Al on the Mo site at the (112)[1-10] symmetric tilt grain boundary in C11b MoSi2, one solute atom per 0.82 nm² by RPBE (remark: not checked against measurements) -> E_seg,min (from a substitutional site in bulk MoSi2, negative if bound) -1.42 eV